Calculated properties

NaLa(SO4)2 (space group P-1); hybrid DFT (HSE06); electronic dielectric constant: 2.71; refractive index: 1.65; birefringence: 0.068; optical reflectivity at photon energies below Eg: 0.060; electronic polarizability αe: 13.1 Å³ per formula unit